Computed values

Formula; Space group; System; Functional; Remark; Result
short-circuited Pt(001)/BaTiO3(001)/Pt(001) capacitor with a tetragonal P4mm film; -; 17 cation planes thick, ending in BaO, at -2% biaxial strain, fcc Pt strained to fit the film, abrupt single-domain model; r²SCAN+rVV10; "this method missed its lab check; includes any change in the interface's bonding"; "ferroelectric modulation of the electron barrier height (polarisation away from minus towards the electrode) -0.46 eV; switching-induced shift of the electron injection barrier, extrapolated to a thick film (P away from minus toward the electrode) -0.43 eV; effective screening length -0.042 Å"
OH⁻ attack on a GeH3-SnH3 cluster representing GeSn with Ge–Sn bond rupture in aqueous medium; -; 3 further explicit waters, etchant at 1 mol/L, direct path with no adduct; r²SCAN-D4/SMD//B3LYP-D4; this method missed its lab check; "effective activation Gibbs energy at 25 °C (maximum rise above the lowest preceding minimum, reactants included) 88.9 kJ/mol; log10 of the reaction rate per bond in 1/s from the Eyring equation at 25 °C with 1 M etchant -2.8"
IrAl; Pm-3m; free-standing 1.47 nm diameter [100] nanowire, 38 atoms per repeat, as Al19Ir19; r2SCAN; this method missed its lab check on elements' work functions; workfunction ϕ 4.39 eV
aqueous conversion of [Sn(C6H5N3)(OH)(H2O)2]⁺ (distorted seesaw, singlet, ligand bound by 1 ring N, protonated at ring N) to [Sn(C6H4N3)(H2O)3]⁺ (seesaw, singlet, ligand bound by 1 ring N); -; "balanced by liquid water; ligand, in any protonation state: benzotriazole"; PBE0-D3(BJ)/SMD//B3LYP-D4 with no outer waters; not checked against measurements; ΔG° at 25 °C 2.1 kJ/mol
the reaction IrF6(g) + 3/2 SiH4(g) → Ir(s) + 3/2 SiF4(g) + 3 H2(g); -; -; ωB97M(2) with measured sublimation enthalpies; the same calculation in ωB97M-V missed its lab check; ΔHr at 298 K -15.05 eV
Pt(111) (clean surface); -; MoO2Cl2 adsorbed, 1.07 nm² cell; transition-state theory on optB88-vdW//r²SCAN+rVV10; "not checked against measurements; its electronic state is in doubt; the adsorbed molecule has a nearly broken bond"; "Arrhenius parameter Ea of molecular desorption at 250 °C 1.10 eV; log10 of the rate coefficient for molecular desorption in s⁻¹ at 150 °C 4.5; log10 of the rate coefficient for molecular desorption in s⁻¹ at 250 °C 7.0; log10 of the rate coefficient for molecular desorption in s⁻¹ at 350 °C 8.7; log10 of the rate coefficient for molecular desorption in s⁻¹ at 450 °C 9.9"
bare Ru(0001); -; "reaction C4H10O3P* + H2O → BuPO3H2 + OH* at a full inhibitor layer of butylphosphonic acid (bound by BuPO3H2 → PC4H10O3* + ½ H2; 5.7 per nm²), 1.57 nm² cell, gas at 10 Pa"; transition-state theory on r²SCAN+rVV10; "this method missed its lab check on layers' densities and losses; a higher saddle may lie on the way; a lower path may exist; includes a rearrangement of the surface"; "Arrhenius parameter Ea for the rate constant from the adsorbed state at 250 °C 1.68 eV; log10 of the prefactor of the reaction from the adsorbed state in s⁻¹ at 250 °C 13.3; log10 k_fwd (k_fwd in s⁻¹, adsorbed reactant) at 250 °C -2.9"
decomposition of surface-bound HCN to surface-bound CH and nitrogen adatom on Rh(111); -; -; RPBE//rev-vdW-DF2; -; "forward activation barrier from the adsorbed reactant 0.93 eV; apparent activation barrier, referenced to the gas-phase reactant 0.14 eV"